DFT results

## Mn4Fe (P213), double counting: fixed, bands: r2scan, kelvin: 600
r2SCAN+DMFT at 600 K with a fixed double counting results
relative resistivity variation (assumed scattering rate 1/τ → 0.1/τ): 0.00 %
paramagnetic PF (DMFT, 600 K): 0.1 μW/(cm K²)
κ_e(600 K) from paramagnetic DMFT: 10.4 W/m·K

## LaCuSi2 (No. 63)
isotropic Eliashberg theory in r2SCAN results
superconducting transition temperature from isotropic Eliashberg theory: 0.2 K

## Li5Ge3Sb (Amm2)
r²SCAN results
energy width of the hyperbolic regime: 1.00 eV
C* (CIE L*C*h): 1
lightness L*: 86
a*: 0.00
b* color value (+ yellow, − blue): -1
minimum principal-axis plasma energy ħω_p,min: 2.75 eV

## α-bismuth tetratitanate
r2SCAN+U results
enthalpy of formation: -2.76 eV atom⁻¹

## LiAlAs2 (Pca21)
r2SCANh results
calculated E_g^dir: 1.40 eV
bandgap calculated with spin–orbit coupling (SOC): 1.35 eV
ρ: 3.93 g/cm^3
energy relative to competing phases: 162 meV per atom

## AlSeBr (P63mc)
r²SCAN results
E_g^dir (r2SCAN starting bands): 3.25 eV

## ZnBeS2 (I-42d), temperature: 300
Boltzmann equation in r2SCAN+rVV10 results
average lattice thermal conductivity at 300 K (r2SCAN+rVV10): 22.4 W/m·K
lattice thermal conductivity along the least conductive direction at 300 K (BTE, r2SCAN): 22.04 W/m·K
ratio of κ_L in the most conductive direction to that in the least conductive at 300 K (Boltzmann transport, r²SCAN): 1.02
average phonon linewidth-to-frequency ratio at 300 K from the Boltzmann transport equation with r2SCAN: 0.60 %
wave-like tunneling fraction of the lattice thermal conductivity at 300 K from the Boltzmann transport equation with r2SCAN: 0.56 %

## ScZr3Te4 (No. 164), (10-11)-oriented surface
r2SCAN+rVV10 results
vacuum work function: 3.68 eV

## Mg3Sb2 (magnesium antimonide) (No. 10), (001)-oriented surface
r²SCAN results
surface energy γ: 0.34 J m-2

## Au3Sn2Si3P6 (No. 217), (111)-oriented surface
r²SCAN results
remark: may be polar
surface energy γ: 0.81 J m-2

## Pb2Pt2O7 (No. 227)
r²SCAN results
ρ: 10.87 g/cm^3
atomization energy per atom: 4.24 eV atom⁻¹
electronic density of states at the Fermi level N(E_F): 0.59 per eV per atom

## Ti4RuOs3 (No. 123)
r²SCAN results
V/N: 14.6 Å³ per atom

## CuTa2O6 (P21/c), temperature: 300
Boltzmann equation in PET-OMat, on a structure that the potential relaxed and DFT didn't results
mean lattice thermal conductivity κ_L at 300 K (BTE, machine learning potential): 3.44 W/m·K
phonon thermal conductivity in the direction of highest conductivity at 300 K from Boltzmann transport calculations with an ML potential: 3.77 W/m·K
lattice thermal conductivity along the least conductive direction at 300 K (BTE, machine-learned potential): 2.85 W/m·K
κ_L,max/κ_L,min at 300 K (MLIP, BTE): 1.32
direction-averaged LTC in the isotopically pure limit at 300 K (MLP-based phonon BTE): 3.45 W/m·K
mean frequency-normalised phonon linewidth at 300 K from MLIP-based Boltzmann transport: 3.87 %

## Sc9Mg3O2 (P-3m1), (0001) surface
r²SCAN results
surface energy γ: 1.22 J m-2

## Al2CS (No. 122)
HISS results
calculated electronic band gap at the HISS level: 2.98 eV
offset of the lowest direct gap above the band gap calculated with HISS: 0.00 eV

## Sr2Re2O9 (No. 129), (001)-oriented surface
GGA-PBEsol results
surface energy γ: 0.36 J m-2

## SrPtSb2 (No. 63)
r2SCAN+rVV10 results
ρ: 8.23 g/cm^3
energy relative to competing phases: 54 meV per atom
atomization energy per atom: 4.25 eV atom⁻¹
electronic density of states at the Fermi level N(E_F): 0.30 per eV per atom

## Be2BPN4 (I-4), temperature: 300
r²SCAN results
c-axis lattice thermal conductivity at 300 K from the Boltzmann transport equation with r2SCAN: 279.01 W/m·K

## AgSe (No. 205), temperature: 300, bands: hse06, carriers: holes, doping: 19
AMSET without the carriers' screening of phonons (r2SCAN's bands fitted to HSE06's, with spin-orbit coupling) results
AMSET thermopower at 300 K for 10¹⁹ cm⁻³ hole doping: 549 μV/K
AMSET-calculated p-type power factor maximized over carrier concentration at 300 K: 17.0 μW/(cm K²)
peak thermoelectric power factor (PF) for holes along the most favorable axis calculated with AMSET at 300 K: 17.0 μW/(cm K²)
best-to-worst-axis S²σ ratio at 300 K from AMSET, at the hole concentration that maximises the best-axis S²σ: 1.0
figure of merit zT at 300 K and optimal hole doping, using an assumed value of κ_l: 0.44

## Fe3Pd (Fm-3m), (311) surface
r²SCAN results
surface energy γ: 2.19 J m-2

## BiSe (R-3m)
HSE06+D3 results
ρ: 9.15 g/cm^3
energy relative to competing phases: 329 meV per atom
lab value: BiSe (nevskite, P-3m1): density 8.31 g/cm³ (from X-ray cell)

## CaYB3O7 (No. 35)
r2SCAN, of the electrons alone, at long wavelengths results
birefringence: 0.055
refractive index: 1.814

## NiSi(BO3)2 (No. 148), temperature: 300, mass of: Ni, mass: 24.3
Boltzmann equation in r2SCAN+U, with Ni's mass set to 24.3 results
remark: without scattering by spins
average lattice thermal conductivity at 300 K (BTE, r2SCAN+U) with the atomic mass of one element changed: 30.85 W/m·K
maximum directional κ_lat at T = 300 K from the phonon BTE with r²SCAN+U force constants and an artificial mass for one element: 35.51 W/m·K
lattice thermal conductivity along the least conductive direction at 300 K (BTE, r2SCAN+U, atomic mass of one element modified): 21.52 W/m·K
lattice thermal conductivity anisotropy ratio κ_max/κ_min at 300 K (BTE, r2SCAN+U, one element's mass changed): 1.65
r2SCAN+U BTE mean phonon thermal conductivity κ_ph at 300 K with no isotope disorder and the mass of one element substituted: 31.63 W/m·K
r²SCAN+U phonon BTE thermal conductivity in the a direction at 300 K with a modified mass for one atomic species: 35.51 W/m·K

## TiMoS4 (No. 164)
rev-vdW-DF2 results
V/N: 18.1 Å³ per atom